Simulation summary

At the PBEsol level, the band of the O-H stretch of weakly hydrogen-bonded OH bonded to two Al (the lower in wavenumber of 2 such; 2 modes per cell) at the reacting site after the step Ru(chd)(CO)3 → Ru(chd)(CO)2* + CO (chd = 1,3-cyclohexadiene) on hydroxylated α-Al2O3(0001), with 15.3 bridging OH per nm² (1.4 nm² cell) (remark: such values missed their lab check in r2SCAN+rVV10; the product may have lower forms) shows a harmonic band position averaged over modes with intensities as weights of 3584 cm⁻¹.